Within HISS, the (0001) TaRh3 surface [P63/mmc] (t_film = 8.8 Å) is found to have a density of states within about 0.2 eV of the Fermi energy of 0.913 states/eV per atom. Sr3Pt [P6322] was studied in SevenNet-l3i5 (machine-learned potential), where its bulk modulus B equals 20 GPa. Within r²SCAN, Zr5Pb3O [P63/mcm] is found to have a length of lattice vector a of 8.554 Å and a unit cell dimension c of 5.828 Å. Within PET-MAD-S 1.6 (machine-learned potential), BaIr2Sn2 [I4/mmm] is found to have an atomic volume of 24 Å³ per atom. Pb5STe4 [Immm] was studied in r²SCAN (remark: doubtful), where its harmonic mean of the directional hole effective masses equals 0.161 m₀. Within r²SCAN, a titanium-for-hafnium substitution in Cs2Ag2HfSe4 [C222] (1/4 substitution) is found to have a substitution energy of 0.4 eV. Within HSE, the (10-10) surface of Mg2RuGa [P63/mmc] (3.7 Å film) is found to have a density of states within about 0.2 eV of the Fermi energy of 0.283 states/eV per atom. face-centered cubic Tm was studied in LDA+U, where its calculated E_gap equals 0.0 eV. Measurements on Tm (P63/mmc) find a band gap of 0 eV (a metal, no gap).